crystal	space group	functional	volume [Å³ per atom]
chromium copper carbide Cr2CuC	Pmmn, No. 59	PBEsol	10.2